First-principles data

At the HSE06 hybrid DFT level, vanadium on the Cd site in wurtzite CdSe shows a shortest V–Se separation, defect charge +1 of 2.47 angstrom, a displacement of V from the lattice site in charge state +1 of 0.01 angstrom, a shortest V–Se separation, defect charge 0 of 2.56 angstrom and a displacement of V from the lattice site in charge state 0 of 0.13 angstrom.